Computed values

1. orthorhombic Zr3SnN(100) slab (Cmcm), 5.1 Å film: PBEsol work function 3.52 eV
2. U2PtC2 (I4/mmm), (110) surface, 4.9 Å film: LDA work function 2.79 eV